Computed values

Within GGA-PBEsol, the neutral Vac_Hf defect (site 2 of 3) in monoclinic ordered Hf0.6Zr0.4N (space group Cm, No. 8) (30-atom simulation cell, with respect to the elemental phases) is found to have an E_form of 3.22 eV. Within SevenNet-l3i5 (machine-learned potential), the neutral N_i defect in hexagonal BaCo2Ga9 (space group P6/mmm, No. 191) (24-atom simulation cell, with respect to the elemental phases) is found to have an E_form of 0.16 eV. The neutral Vac_Y defect in hexagonal CaYNi2As2 (space group P63/mmc, No. 194) (36-atom simulation cell, with respect to the elemental phases) was studied in PET-OMat-S (machine-learned potential), where its E_form equals 4.37 eV. The neutral Vac_Cu defect in tetragonal ordered Ba0.5Sr0.5CuSF (space group P4mm, No. 99) (32-atom simulation cell, with respect to the elemental phases) was studied in SevenNet-l3i5 (machine-learned potential), where its E_form equals -0.06 eV. The neutral Te_Zn defect (site 3 of 3) in monoclinic ordered Cd0.25Zn0.75S0.5Te0.5 (space group Pm, No. 6) (32-atom simulation cell, with respect to the elemental phases) was studied in GAM (remark: doubtful: it includes the strain energy of another functional's geometry), where its E_form equals 3.07 eV. Within r²SCAN, the neutral P_In defect in orthorhombic ordered In0.25Ga0.75P0.75As0.25 (space group Amm2, No. 38) (32-atom simulation cell, with respect to the elemental phases) is found to have an E_form of 2.68 eV. Within r2SCAN+D3(BJ)-ATM, the neutral In_Ga defect (site 2 of 2) in monoclinic ScInGaN3 (space group C2, No. 5) (36-atom simulation cell, with respect to the elemental phases) is found to have an E_form of 0.54 eV. Within revTPSS, a neutral Cs vacancy in CsPS3 (space group Immm) (40-atom cell, from the pure elements) (remark: doubtful: it includes the strain energy of another functional's geometry) is found to have an E_form of 4.16 eV.